Simulation summary

With r²SCAN, we obtain for rock-salt LaS (Fm-3m) a phonon-limited resistivity at 300 K of 18.2 μΩ cm. Experimentally, it has a resistivity of 25 μΩ cm (cubic). Calculations on L12 ScGa3 (in the ScAl3 lattice) with r²SCAN yield a phonon-limited resistivity at 300 K of 13.3 μΩ cm. Calculations on LaPt5 (P6/mmm) with GGA-PBEsol yield a phonon-limited resistivity at 300 K of 21.5 μΩ cm. Calculations on C15 SrPt2 with r²SCAN yield a phonon-limited resistivity at 300 K of 26.8 μΩ cm.